Simulation summary

According to HISS, a zinc atom occupying a gallium lattice site (Zn_{Ga}) in Mg5GaSn (P4/mmm) (1 out of 8) (remark: doubtful) has a N(E) within ~0.4 eV of EF of 0.218 states/eV per atom. According to r²SCAN, K3OBr (P4/mbm) has an E_form of -1.54 eV/atom. According to WC, a gold atom occupying a copper lattice site (Au_{Cu}) in Mg2NiCu (Fm-3m) (1 out of 8) has a N(E) within ~0.4 eV of EF of 0.439 states/eV per atom. At the mBEEF level, a tin atom occupying an iron lattice site (Sn_{Fe}) in Rb3FeO3 (C2/m) (1 out of 6) shows a total spin moment ms of the cell of 4.001 Bohr magnetons and a maximum local spin moment of 3.885 Bohr magnetons. At the mBEEF level, a neutral hydrogen interstitial (H_{i}) in KVS2O8 (C2/m) (36-atom host supercell) shows a total spin moment ms of the cell of 7 Bohr magnetons and a maximum local spin moment of 2.251 Bohr magnetons. At the PET-MAD-S 1.6 (machine-learned potential) level, a nitrogen atom occupying a carbon lattice site (N_{C}) (site 6 of 6) in GeSi3C3Sn (P1) (1 out of 12) shows an energy of substitution of -0.38 eV. According to HSE12, Cr8N (P42/mnm) has a calculated bandgap of 0.00 eV. At the GGA-PBEsol level, RhSn4 (P4/nbm) shows a bulk modulus B of 75 GPa. At the GGA-PBEsol level, Heusler YPd2Sn (110) (d_slab = 9.5 Å) shows a N(E) within ~0.2 eV of EF of 0.610 states/eV per atom. At the r2SCAN+SOC level, a neutral Hg vacancy (site 4 of 4) in Mg2CdHg4Te7 (R3m) (42-atom cell, from the pure elements) (remark: doubtful: it includes the strain energy of another functional's geometry) shows an E_form of 1.85 eV. According to HSE, a neutral C vacancy (site 1 of 2) in Ta6CoC3S6 (C2/m) (32-atom cell, from the pure elements) (remark: doubtful: it includes the strain energy of another functional's geometry) has an E_form of 2.51 eV. At the r²SCAN level, the (110) surface of Pt4Ni4Ga (I4/mmm) (11.1 Å film) shows a calculated bandgap of 0.00 eV. According to DD-RSH-CAM, a tellurium atom occupying a selenium lattice site (Te_{Se}) in LiCuGa2Se4 (I-42m) (12.5% Te substitution) has a calculated max. energy gap near EF of 1.596 eV and a calculated energy gap between occupied and unoccupied states of 1.596 eV. According to PET-OMat-S (machine-learned potential), a cobalt atom occupying a palladium lattice site (Co_{Pd}) in Heusler TiPd2Sn (Fm-3m) (1 out of 16) has an energy of substitution of 0.73 eV. At the GGA-PBEsol level, a gallium atom occupying a silicon lattice site (Ga_{Si}) in GeSiC (I-4m2) (1 out of 10) shows an energy of substitution of -0.61 eV. According to GGA-PBEsol, RhNi3Al4 (P4/mmm) has a mean atomic volume of 12.1 A^3/atom. According to GGA-PBEsol, GaAl2N2P (Cm) has a calculated bandgap of 0.00 eV. According to HSE, a platinum atom occupying a nickel lattice site (Pt_{Ni}) (next to 8 Ni and 4 Si) in VNi6Si (P4/mmm) (16.7% Pt substitution) (remark: doubtful: the average over energy may be far from the value at the Fermi level itself, and can even change the other way) has a N(E) within ~0.4 eV of EF of 0.525 states/eV per atom. At the B3PW91 level, ordered Hf0.5Zr0.5O2 (P4/nbm) (remark: doubtful: it includes the strain energy of another functional's geometry) shows an enthalpy of mixing ΔH_mix from the P4/nbm end members ZrO2 and HfO2 of 4.070 meV atom⁻¹. According to HISS+SOC, the (001) surface of TaNb2 (I4/mmm) (19.7 Å film) (remark: doubtful: it includes the strain energy of another functional's geometry) has a surface formation energy of 2.55 J m⁻². According to MS1, the (110) surface of Ti5Pd (P4/mmm) (4.1 Å film) (remark: doubtful: it includes the strain energy of another functional's geometry) has a surface formation energy of 1.79 J m⁻². According to GGA-PBEsol, a titanium atom occupying a zirconium lattice site (Ti_{Zr}) in Zr3Mo3N4 (R32) (1 out of 12) has an energy of substitution of -0.05 eV. At the r2SCAN+D3(BJ) level, Ga substituting for Hg (site 1 of 2) in Hg3ZrSe2Cl6 (P21/c) (8.33% Ga) (remark: doubtful: a label or description may not fit the structure that was computed) shows an average bond length at the dopant site (2 nearest neighbors) of 2.538 Å. At the HSE level, a germanium atom occupying a silicon lattice site (Ge_{Si}) in half-Heusler LiAlSi (1 out of 16) (remark: doubtful: it includes the strain energy of another functional's geometry) shows an energy of substitution of -0.27 eV.